First-principles data

Crystal & Case & Functional & Remark & Result \\
\hline
amorphous In-Ga oxide (In:Ga = 2:1) & metal atom (of those within 4 Å) whose 1s level changes most at an O vacancy (charge +2) & r2SCAN ΔSCF & not checked against measurements; a learned potential made the glass; some sites aren't minima in HSE06; some sites include a lasting rearrangement of the glass & scatter (1σ) of the core-level Ga 2p binding-energy shift (over 4 sites where that is Ga) 0.35 eV \\
amorphous In-Ga-Zn-O (In:Ga:Zn = 1:3:6) & metal with a share of the trapped electrons at an O vacancy holding one H (charge -1; with two electrons trapped on metals) & LAK ΔSCF on r2SCAN geometries & not checked against measurements; a learned potential made the glass; some sites may ionize in a larger cell; some sites aren't minima in HSE06; some sites include a lasting rearrangement of the glass; most sites are probably less stable than at charge +1 & scatter (1σ) of the core-level Ga 2p binding-energy shift (over 7 sites where that is Ga) 0.20 eV \\
a-InGaZnO₄ (cooling rate 270 K/ps) & nearest metal to an H on metal at interstitial H (charge -1) & HSE06 ΔSCF on r2SCAN geometries & not checked against measurements; a learned potential made the glass; some sites include a lasting rearrangement of the glass; most sites probably have a lower form & scatter (1σ) of the core-level Ga 2p binding-energy shift (over 12 sites where that is Ga) 0.23 eV; scatter (1σ) of the core-level In 3d binding-energy shift (over 6 sites where that is In) 0.34 eV \\
amorphous gallium-zinc oxide (5:1 Ga:Zn) & metal with a share of the trapped electrons at interstitial H (charge -1; with two electrons trapped on metals) & HSE06 ΔSCF on r2SCAN geometries & not checked against measurements; a learned potential made the glass; some sites may ionize in a larger cell; some sites include a lasting rearrangement of the glass; most sites are probably less stable than at charge +1 & scatter (1σ) of the core-level Ga 2p binding-energy shift (over 12 sites where that is Ga) 0.34 eV \\